Computed values

Sr2PrInTe5 (Cmc21, No. 36), carriers: both by HSE06 (remark: without spin-orbit coupling) -> least vertical distance from the electrons' band to the next, near its edge, in HSE06 0.17 eV, least vertical distance from the electrons' band to the next, near its edge, in HSE06, up to 5 eV 0.17 eV, hole mass in HSE06, in the lightest direction 0.61 mₑ, hole mass in HSE06, in the heaviest direction 3.66 mₑ, density-of-states mass of the holes in HSE06 1.98 mₑ, assured density-of-states mass of the holes in HSE06 1.98 mₑ
tetragonal perovskite SrSnO3 by HSE06 (remark: or more) -> least vertical distance from the electrons' band to the next, near its edge, in HSE06 3 eV
BaZn(BO3)F (P-6), carriers: both by HSE06 -> least vertical distance from the electrons' band to the next, near its edge, in HSE06 2.44 eV, least vertical distance from the electrons' band to the next, near its edge, in HSE06, up to 5 eV 2.44 eV, hole mass in HSE06, in the lightest direction 1.84 mₑ, hole mass in HSE06, in the heaviest direction 7.66 mₑ, density-of-states mass of the holes in HSE06 3.29 mₑ, assured density-of-states mass of the holes in HSE06 3.29 mₑ
ZnAlAsSe (R3m, No. 160), carriers: electrons by HSE06 -> least vertical distance from the electrons' band to the next, near its edge, in HSE06 0.81 eV, least vertical distance from the electrons' band to the next, near its edge, in HSE06, up to 5 eV 0.81 eV
spinel ZnGa2O4 by HSE06 (remark: or more) -> least vertical distance from the electrons' band to the next, near its edge, in HSE06 3 eV
In6TeO12 (R-3, No. 148) by HSE06 (remark: or more) -> least vertical distance from the electrons' band to the next, near its edge, in HSE06 3 eV
Sr2Sb2O7 (Imma) by HSE06 (remark: or more) -> least vertical distance from the electrons' band to the next, near its edge, in HSE06 3 eV
ZnBeO2 (Pna21, No. 33) by HSE06 (remark: or more) -> least vertical distance from the electrons' band to the next, near its edge, in HSE06 3 eV